Computed values

With rev-vdW-DF2, we obtain for Al(CH3)3 on Al/Ni-terminated NiAl(110) with 1.2 dmap nm⁻² preadsorbed (1.64 nm² cell, dmap: 1-dimethylamino-2-propoxide) (remark: the layer rearranges into a lower form than its reference; the search may have missed a lower arrangement of the layer) a nearest surface Ni distance from adsorbate Al of 2.77 Å, a shortest bond between an Al atom of the adsorbate and an Al atom of the surface of 3.03 Å and a maximum Al-C bond length within the adsorbate of 2.03 Å.